First-principles data

the reaction Al(N(CH3)2)(CH3)* → Al(CH3)* + N(CH3)2* on Mo(110) was studied in rev-vdW-DF2 (remark: this method missed its lab check), where its activation energy from the adsorbed reactant equals 0.29 eV.

Within r²SCAN+rVV10//rev-vdW-DF2, the reaction Al(C2H5)2(acac)* → Al(C2H5)2* + acac* on Al/Rh-terminated RhAl(110) (acac: acetylacetonate) (remark: the same calculation in rev-vdW-DF2 missed its lab check; only an estimate, as no saddle converged) is found to have an activation energy from the adsorbed reactant of 1.31 eV and an apparent activation barrier, referenced to the gas-phase reactant of -0.68 eV.

Within optB88-vdW//rev-vdW-DF2, the reaction CH2CO* → CH2C* + O* on Ir(211) (remark: the same calculation in rev-vdW-DF2 missed its lab check) is found to have an activation energy from the adsorbed reactant of 0.63 eV and an apparent activation barrier, referenced to the gas-phase reactant of -1.54 eV.

Within r²SCAN+rVV10//rev-vdW-DF2, the formation of SiH* and hfac* from SiHOC(CF3)(CHC(CF3)(O))* on the (0001) facet of Ru (hfac: hexafluoroacetylacetonate) (remark: the same calculation in rev-vdW-DF2 missed its lab check) is found to have an activation energy from the adsorbed reactant of 0.37 eV.

Within optB88-vdW//rev-vdW-DF2, the reaction AlH(N(CH3)2)2* → AlH(N(CH3)2)* + N(CH3)2* on Al/Sc-terminated Al3Sc(111) (remark: the same calculation in rev-vdW-DF2 missed its lab check) is found to have an activation energy from the adsorbed reactant of 0.78 eV and an apparent activation barrier, referenced to the gas-phase reactant of -1.39 eV.

the reaction Ni(iPr-amd)2* → Ni(CH3CH(CH3)NC(CH2)NCH(CH3)CH3)(iPr-amd)* + H* on Ni/Si-terminated NiSi(111) (iPr-amd: N,N'-diisopropylacetamidinate) was studied in RPBE//rev-vdW-DF2, where its activation energy from the adsorbed reactant equals 1.39 eV and its apparent activation barrier, referenced to the gas-phase reactant equals 1.29 eV.

the reaction CNH2* → NH2* + C* on Rh(111) was studied in rev-vdW-DF2 (remark: this method missed its lab check), where its activation energy from the adsorbed reactant equals 1.79 eV.

the reaction NbH3Cp2* → NbH2Cp2* + H* on Si-terminated NbSi2(10-12) precovered with 4.9 I per nm² (2.05 nm² cell) was studied in optB88-vdW//rev-vdW-DF2 (remark: the same calculation in rev-vdW-DF2 missed its lab check on clean surfaces' barriers; the surface itself rearranges; the barrier may be far too high, as the path may not begin at the reactant's lowest pose; the layer rearranges into a higher form than its reference, and a lower one may exist), where its activation energy from the adsorbed reactant equals 1.95 eV.

Within rev-vdW-DF2, the reaction Al(N(CH3)3)* → Al* + N(CH3)3* on Al/Co-terminated CoAl(110) (remark: this method missed its lab check) is found to have an activation energy from the adsorbed reactant of 1.04 eV.

Within rev-vdW-DF2, the reaction MoHCp2* → MoCp2* + H* on Si-terminated tetragonal MoSi2(112) (remark: this method missed its lab check) is found to have an activation energy from the adsorbed reactant of 0.35 eV.

cyclo[CCHCHCHCH]* to CHCHCHCCH* over Si-terminated NiSi2(111) was studied in optB88-vdW//rev-vdW-DF2 (remark: the same calculation in rev-vdW-DF2 missed its lab check), where its activation energy from the adsorbed reactant equals 1.89 eV.

the splitting of adsorbed Ta(NH2)F5 into adsorbed Ta(NH2)F4 and one fluorine adatom on the nitrogen-terminated (10-11) plane of epsilon-phase TaN was studied in RPBE//rev-vdW-DF2 (remark: a bond is so stretched that an adsorbate may be little more than its pieces; the path may not begin at the reactant's pose; the saddle is mainly another motion than the bond's breaking; the top lies below the separated reactants or products), where its activation energy from the adsorbed reactant equals -0.23 eV.

Within optB88-vdW//rev-vdW-DF2, the reaction CH4* → CH3* + H* on Al-terminated θ-CuAl2(001) precovered with 4.1 CH3 per nm² (slab cell with a surface area of 1.46 nm²) (remark: the same calculation in rev-vdW-DF2 missed its lab check on clean surfaces' barriers; the surface itself rearranges) is found to have an activation energy from the adsorbed reactant of 1.58 eV, an activation energy of the reverse reaction from the separately adsorbed products of 1.44 eV, an apparent activation barrier, referenced to the gas-phase reactant of 1.32 eV and a transition-state energy relative to that on the clean surface, both referenced to the gas phase of -0.01 eV.

splitting of CH3CCN(CH3)CH3* into N(CH3)2* + CH3CC* on the mixed aluminum/nickel-terminated NiAl(110) surface was studied in RPBE//rev-vdW-DF2, where its activation energy from the adsorbed reactant equals 0.49 eV and its apparent activation barrier, referenced to the gas-phase reactant equals -0.27 eV.

the elementary step CH2CCH* → CH2CC* + H* on β-Mo2N(001) (Mo/N termination) was studied in optB88-vdW//rev-vdW-DF2 (remark: the same calculation in rev-vdW-DF2 missed its lab check; the program warned about an electronic state), where its activation energy from the adsorbed reactant equals 0.32 eV.

Within r²SCAN+rVV10//rev-vdW-DF2, IrCl(CO)3* → IrCl(CO)2* + CO* on Si-terminated IrSi(011) (b < a < c) (remark: the same calculation in rev-vdW-DF2 missed its lab check; it probably has a faster way to split) is found to have an activation energy from the adsorbed reactant of 0.02 eV and an apparent activation barrier, referenced to the gas-phase reactant of -3.42 eV.